Calculated properties

Crystal; Symmetry; System; Method; Result
HfRh5; Cmmm; at 8 GPa; OFR2; D(E) averaged from about 0.2 eV below to about 0.2 eV above E_F 1.079 states/eV per atom
intermetallic V3Mo4; No. 139; -; GGA-PBEsol; D(E) averaged from about 0.2 eV below to about 0.2 eV above E_F 0.607 states/eV per atom
LuCuZnAs2; P3m1; -; PBEsol+D3; D(E) averaged from about 0.2 eV below to about 0.2 eV above E_F 0.068 states/eV per atom
lanthanum nickel oxide (LaNiO3); No. 74; -3% (001) biaxial strain; GGA-PBEsol; "D(E) averaged from about 0.2 eV below to about 0.2 eV above E_F 0.307 states/eV per atom; E(ε) − E(0) 19.10 meV atom⁻¹; mean in-plane stress σ_∥ (positive = tensile) -9.653 GPa"
titanium chromium sulfide (TiCr2S6); No. 12; -; TASK; "D(E) averaged from about 0.2 eV below to about 0.2 eV above E_F 0.386 states/eV per atom; spin polarisation near the Fermi level 55.81 %; highest spin magnetic moment among all atomic sites 3.017 Bohr magnetons"
intermetallic NiAgCuAl; No. 47; +2% (001) biaxial strain; r²SCAN; "D(E) averaged from about 0.2 eV below to about 0.2 eV above E_F 0.411 states/eV per atom; mean carrier speed at the Fermi energy 6.125 10⁵ m/s; mean in-plane stress σ_∥ (positive = tensile) 3.746 GPa"
intermetallic Au2CuIn; No. 139; -; GGA-PBEsol; "D(E) averaged from about 0.2 eV below to about 0.2 eV above E_F 0.282 states/eV per atom; mean carrier speed at the Fermi energy 12.95 10⁵ m/s; energy difference ΔE with respect to the Pmmn phase 17.08 meV atom⁻¹"
intermetallic NbPt2Co; No. 123; -; GGA-PBEsol; "D(E) averaged from about 0.2 eV below to about 0.2 eV above E_F 0.427 states/eV per atom; mean carrier speed at the Fermi energy 2.793 10⁵ m/s"
Ti4Ru5Al; P4/mmm; -1.2% uniaxial strain along [100]; OFR2; D(E) averaged from about 0.2 eV below to about 0.2 eV above E_F 0.239 states/eV per atom
intermetallic IrSn2; No. 225; +0.75% (110) biaxial strain; r²SCAN; "D(E) averaged from about 0.2 eV below to about 0.2 eV above E_F 0.406 states/eV per atom; mean carrier speed at the Fermi energy 7.944 10⁵ m/s; E(ε) − E(0) 0.753 meV atom⁻¹; mean in-plane stress σ_∥ (positive = tensile) 0.959 GPa"
intermetallic Mo3Au2; No. 139; -; HSE; "D(E) averaged from about 0.2 eV below to about 0.2 eV above E_F 0.432 states/eV per atom; VRH shear modulus G 74.01 GPa; Young's modulus E in the Hill approximation 195.8 GPa; elastic constant C11 240.4 GPa; elastic constant C12 176.4 GPa; elastic constant C13 134.3 GPa"
lanthanum palladium silver oxide (La2PdAgO6); No. 148; lattice fixed to that of La2PdCuO6; r²SCAN; D(E) averaged from about 0.2 eV below to about 0.2 eV above E_F 0.406 states/eV per atom
MnBiO; R-3m; -; GGA-PBEsol; "D(E) averaged from about 0.2 eV below to about 0.2 eV above E_F 0.451 states/eV per atom; highest spin magnetic moment among all atomic sites 3.806 Bohr magnetons"
Ni4Cu3; I4/mmm; -; HISS; "D(E) averaged from about 0.2 eV below to about 0.2 eV above E_F 0.273 states/eV per atom; spin polarisation near the Fermi level -33.70 %; highest spin magnetic moment among all atomic sites 0.797 Bohr magnetons"
C2 Fe1 N3 Ti4; No. 160; -; GGA-PBEsol; D(E) averaged from about 0.2 eV below to about 0.2 eV above E_F 0.215 states/eV per atom
C2 Ga1 Pb1 Sc4; No. 187; -; GGA-PBEsol; "D(E) averaged from about 0.2 eV below to about 0.2 eV above E_F 0.362 states/eV per atom; VRH shear modulus G 63.84 GPa; Young's modulus E in the Hill approximation 156.4 GPa; elastic constant C11 198.7 GPa; elastic constant C12 61.25 GPa; elastic constant C13 37.29 GPa"
hafnium titanium tungsten carbide (HfTiW2C3); No. 8; lattice fixed to that of TiNbW2C3; GGA-PBEsol; D(E) averaged from about 0.2 eV below to about 0.2 eV above E_F 0.331 states/eV per atom
intermetallic TiRh5; No. 65; -; r²SCAN; D(E) averaged from about 0.2 eV below to about 0.2 eV above E_F 1.008 states/eV per atom
titanium niobium carbide (TiNb3C4); No. 25; -; r²SCAN; D(E) averaged from about 0.2 eV below to about 0.2 eV above E_F 0.436 states/eV per atom
intermetallic Fe3CoMnNi; No. 99; -; r²SCAN; "D(E) averaged from about 0.2 eV below to about 0.2 eV above E_F 0.844 states/eV per atom; spin polarisation near the Fermi level -44.02 %; highest spin magnetic moment among all atomic sites 3.046 Bohr magnetons"
intermetallic Ni2CuIn2; No. 164; +3% biaxial strain parallel to (0001), zero out-of-plane strain; optB88-vdW; D(E) averaged from about 0.2 eV below to about 0.2 eV above E_F 0.581 states/eV per atom
intermetallic Co2NiAl3; No. 123; -; DFT-LDA; D(E) averaged from about 0.2 eV below to about 0.2 eV above E_F 0.573 states/eV per atom
intermetallic VCrIr6; No. 123; -; PBEsol+SOC; "D(E) averaged from about 0.2 eV below to about 0.2 eV above E_F 0.749 states/eV per atom; highest spin magnetic moment among all atomic sites 1.530 Bohr magnetons; largest magnitude of the atomic orbital moment μ_L 0.027 Bohr magnetons"
RuPt3; P4/nmm; -; DFT-LDA; D(E) averaged from about 0.2 eV below to about 0.2 eV above E_F 1.315 states/eV per atom
intermetallic CrPb2; No. 180; -; optB88-vdW+SOC; "D(E) averaged from about 0.2 eV below to about 0.2 eV above E_F 0.606 states/eV per atom; highest spin magnetic moment among all atomic sites 4.006 Bohr magnetons; largest magnitude of the atomic orbital moment μ_L 0.013 Bohr magnetons"
intermetallic TiNb3Ga4; No. 25; +3% (001) biaxial strain; GGA-PBEsol; "D(E) averaged from about 0.2 eV below to about 0.2 eV above E_F 0.467 states/eV per atom; E(ε) − E(0) 26.31 meV atom⁻¹; mean in-plane stress σ_∥ (positive = tensile) 8.253 GPa"
intermetallic Ag7Ga; No. 69; -; OFR2; D(E) averaged from about 0.2 eV below to about 0.2 eV above E_F 0.280 states/eV per atom
platinum silicide (Pt2Si); No. 189; -; BEEF-vdW; D(E) averaged from about 0.2 eV below to about 0.2 eV above E_F 0.220 states/eV per atom
palladium silver selenide (Pd5Ag2Se); No. 107; -; r²SCAN; "D(E) averaged from about 0.2 eV below to about 0.2 eV above E_F 0.422 states/eV per atom; VRH shear modulus G 25.40 GPa; Young's modulus E in the Hill approximation 71.35 GPa; elastic constant C11 129.7 GPa; elastic constant C12 118.6 GPa; elastic constant C13 108.7 GPa"
L12 TiAl3; Pm-3m; -3% uniaxial strain along [110], other dimensions held; HSE; "D(E) averaged from about 0.2 eV below to about 0.2 eV above E_F 0.436 states/eV per atom; mean carrier speed at the Fermi energy 6.470 10⁵ m/s; E(ε) − E(0) 10.06 meV atom⁻¹; uniaxial stress σ (positive in tension) -7.401 GPa"
La1 O1 P1 Pt1; No. 129; -; AM05; D(E) averaged from about 0.2 eV below to about 0.2 eV above E_F 0.338 states/eV per atom
DyIBr; P21/m; on the lattice of LaIBr; TM; "D(E) averaged from about 0.2 eV below to about 0.2 eV above E_F 2.120 states/eV per atom; spin polarisation near the Fermi level -79.86 %; highest spin magnetic moment among all atomic sites 4.118 Bohr magnetons"